According to LAK on r2SCAN geometries, a Ga atom (bonded to 5 O; 3.66 Å from the defect) at interstitial H (charge +1; as a hydroxyl; nearest metals Zn at 2.4 Å, Ga at 2.6 Å, Ga at 2.6 Å, Zn at 2.8 Å and Zn at 2.8 Å) in a-GaZnO (Ga:Zn = 5:1) (remark: such values missed their lab check; a learned potential made the glass; the sign means little, as η is near 1) has a ⁷¹Ga C_Q of -7.9 MHz.
According to ωB97X-D3(BJ), gaseous SiFBrI2⁻ (doublet, anion of: bromofluorodiiodosilane) has a θ(I–Si–I) of 148 degrees.
According to rev-vdW-DF2, an adlayer of RuCp on Ru(10-15) (1.69 nm² cell) (remark: not checked against measurements; a forced packing, past saturation) has a mean formation energy per adsorbate at 4.7 per nm², against Ru(s), CH₄(g) and H₂(g) of 5.12 eV.
According to transition-state theory with Eckart tunneling on ωB97M-V//ωB97X-D3(BJ), the gas-phase reaction MoCl5 + SiH(NH2)3 → MoHCl4 + SiCl(NH2)3 (second reactant: a molecular model of a hydride on nitride; surface modeled: silicon nitride) (remark: not checked against measurements; overstated, as the saddle lies below the reactants) has a base-10 logarithm of the limiting high-pressure rate constant k_∞ in cm³ molecule⁻¹ s⁻¹ at 100 °C of -15.2, a base-10 logarithm of the limiting high-pressure rate constant k_∞ in cm³ molecule⁻¹ s⁻¹ at 200 °C of -15.3, a base-10 logarithm of the limiting high-pressure rate constant k_∞ in cm³ molecule⁻¹ s⁻¹ at 300 °C of -15.4 and a base-10 logarithm of the limiting high-pressure rate constant k_∞ in cm³ molecule⁻¹ s⁻¹ at 400 °C of -15.5.